First-principles data

formula & symmetry & theory & remark & electronic thermal conductivity by Wiedemann Franz at 300 K [W/(m K)] & bulk over shear modulus & longitudinal sound speed [km/s] & transverse sound speed [km/s] & mean sound speed [km/s] & Debye temperature [K] & minimum lattice thermal conductivity [W/(m K)] \\
\hline
L21 ScNi$_2$Ga & - & r²SCAN & metallic, and in good metals electrons carry most of the heat & 37 & 2.59 & 5.56 & 2.81 & 3.15 & 394 & 1.1 \\
Y2ScAg3 & P4/mmm & r²SCAN & metallic, and in good metals electrons carry most of the heat & 35 & 2.53 & 4.19 & 2.13 & 2.39 & 252 & 0.59 \\
W$_4$Mo$_3$ & I4/mmm, No. 139 & r²SCAN & metallic, and in good metals electrons carry most of the heat & 120 & 2.04 & 5.68 & 3.09 & 3.45 & 409 & 1.0 \\
Y$_3$As$_2$S & Immm, No. 71 & r²SCAN & metallic, and in good metals electrons carry most of the heat & 44 & 1.45 & 5.60 & 3.36 & 3.71 & 386 & 0.83 \\